Simulation summary

Calculations on tetragonal InTl$_9$Te$_6$ [I4/m, tetragonal] with r2SCAN+rVV10 yield a volume of 31.7 Å3/atom.

Calculations on RbCaYCl6 [P-31c] with r2SCAN+rVV10 yield a volume of 32.4 Å3/atom.

With DFT (r2SCAN), we obtain for orthorhombic RhPdLi$_2$F$_8$ [Cmmm, orthorhombic] a volume of 11.3 Å3/atom.

With DFT (r2SCAN), we obtain for tetragonal CuZr$_8$ [I4/mmm, tetragonal] a volume of 21.9 Å3/atom.